Computed values

HSE06 run on monoclinic ZrO2 (P21/c), Ga on Zr's site next to N on O's site, charge -1, spin 1/2, on the O site with 3 Zr at a mean 2.09 Å, about C1 symmetry, nucleus: O with 1 Ga at 1.93 Å and 2 Zr at 2.01 to 2.13 Å, 2.82 Å from the atom with the most spin (remark: this charge is never the stable one) finished: ¹⁷O HFC principal value Aii (lowest in magnitude) = -1.87 MHz, oxygen-17 hyperfine interaction tensor eigenvalue with the middle absolute value = -2.09 MHz, ¹⁷O HFC principal value Aii (greatest in magnitude) = -8.23 MHz, A_iso^core(¹⁷O) = 1.35 MHz
HSE06 run on alpha-Al2O3 (R-3c), Cl(O)-Zr(Al) associate, charge +1, spin 1/2, about C1 symmetry, nucleus: O with 3 Al at 1.83 to 1.95 Å and 1 Zr at 2.09 Å, 2.09 Å from the atom with the most spin finished: ¹⁷O HFC principal value Aii (lowest in magnitude) = 0.56 MHz, oxygen-17 hyperfine interaction tensor eigenvalue with the middle absolute value = 1.05 MHz, ¹⁷O HFC principal value Aii (greatest in magnitude) = -16.1 MHz, A_iso^core(¹⁷O) = 2.96 MHz
HSE06 run on alpha-quartz SiO2 (P3221), Hf(Si)-Cu(i) associate, charge 0, spin 1/2, about C1 symmetry, nucleus: O with 1 Si at 1.59 Å and 1 Hf at 1.98 Å, 2.64 Å from the atom with the most spin (remark: this charge is never the stable one) finished: ¹⁷O HFC principal value Aii (lowest in magnitude) = -25.4 MHz, oxygen-17 hyperfine interaction tensor eigenvalue with the middle absolute value = -26.1 MHz, ¹⁷O HFC principal value Aii (greatest in magnitude) = -66.2 MHz, A_iso^core(¹⁷O) = 10.6 MHz
HSE06 run on monoclinic HfO2 (P21/c), Sc(Hf)-Cu(i) associate, charge +1, spin 1/2, about C1 symmetry, nucleus: O with 1 Cu at 1.90 Å, 2 Hf at 2.10 to 2.17 Å and 1 Sc at 2.22 Å, 1.9 Å from the atom with the most spin finished: ¹⁷O HFC principal value Aii (lowest in magnitude) = -17.0 MHz, oxygen-17 hyperfine interaction tensor eigenvalue with the middle absolute value = -17.1 MHz, ¹⁷O HFC principal value Aii (greatest in magnitude) = -66.4 MHz, A_iso^core(¹⁷O) = 13.1 MHz
HSE06 run on ordered Hf0.5Zr0.5O2 (Pc), point defect Ta(Hf), polar orthorhombic phase, Hf and Zr in alternate (001) planes, charge 0, spin 1/2, about C1 symmetry, nucleus: O with 1 Ta at 2.04 Å, 1 Zr at 2.14 Å and 1 Hf at 2.15 Å, 2.04 Å from the atom with the most spin finished: ¹⁷O HFC principal value Aii (lowest in magnitude) = -3.56 MHz, oxygen-17 hyperfine interaction tensor eigenvalue with the middle absolute value = 7.14 MHz, ¹⁷O HFC principal value Aii (greatest in magnitude) = 8.50 MHz, A_iso^core(¹⁷O) = 1.00 MHz
HSE06 run on MgO (Fm-3m), N on O's site next to a vacancy of Mg, charge -1, spin 1, about C2v symmetry, nucleus: O with 6 Mg at 2.09 to 2.15 Å, 2.97 Å from the atom with the most spin, mean of 4 alike finished: ¹⁷O HFC principal value Aii (lowest in magnitude) = 0.00 MHz, oxygen-17 hyperfine interaction tensor eigenvalue with the middle absolute value = 0.04 MHz, ¹⁷O HFC principal value Aii (greatest in magnitude) = -7.52 MHz, A_iso^core(¹⁷O) = 1.84 MHz
HSE06 run on rutile GeO2, point defect Tc(Ge), charge +2, spin 1/2, about D2h symmetry, nucleus: O with 1 Tc at 1.88 Å and 2 Ge at 1.92 to 1.99 Å, 1.88 Å from the atom with the most spin, mean of 4 alike finished: ¹⁷O HFC principal value Aii (lowest in magnitude) = 4.13 MHz, oxygen-17 hyperfine interaction tensor eigenvalue with the middle absolute value = -10.7 MHz, ¹⁷O HFC principal value Aii (greatest in magnitude) = 13.3 MHz, A_iso^core(¹⁷O) = -0.36 MHz
HSE06 run on zincite (ZnO), Ag(Zn)-Vac(O) associate, charge +2, spin 1/2, about Cs symmetry, nucleus: O with 3 Zn at 1.94 to 2.00 Å and 1 Ag at 2.04 Å, 2.04 Å from the atom with the most spin, mean of 2 alike finished: ¹⁷O HFC principal value Aii (lowest in magnitude) = 4.20 MHz, oxygen-17 hyperfine interaction tensor eigenvalue with the middle absolute value = 4.77 MHz, ¹⁷O HFC principal value Aii (greatest in magnitude) = -64.2 MHz, A_iso^core(¹⁷O) = 19.5 MHz